Computed values

When Ge3S2Se2Sn (Pm) ((001) plane strained biaxially by -1.5%) is calculated with rev-vdW-DF2, the lattice constant a is 4.271 Å, the length of lattice vector b is 3.814 Å, the cell length c is 11.10 Å, the mass per unit volume is 5.130 g/cm³, the mean nearest-neighbour (NN) spacing is 2.504 Å and the d_min(Se–first shell) is 2.587 Å.

When In2GaN3 (P3m1) is calculated with PBEsol, the lattice constant a is 3.417 Å, the cell length c is 16.75 Å, the mass per unit volume is 6.695 g/cm³ and the mean nearest-neighbour (NN) spacing is 2.055 Å.